{"compound": "bare (100) face of TiN", "system": "MoO2Br2 adsorbed on a full inhibitor layer of bis(dimethylamino)dimethylsilane (bound by SiMe2(NMe2)2 → SiC4H12N* + C2H6N*; 1.1 per nm²), less one molecule per cell,, 1.78 nm² periodic slab model", "method": "r2SCAN+rVV10", "remark": "its electronic state is in doubt", "minimum interatomic distance between Mo of the adsorbed molecule and N of the substrate surface [Å]": 2.05, "minimum interatomic distance between O of the adsorbed molecule and Ti of the substrate surface [Å]": 1.90, "h(Mo) of the precursor above the uppermost heavy atom of the unperturbed layer [Å]": -1.0, "Bader charge of the adsorbate [e]": -1.66}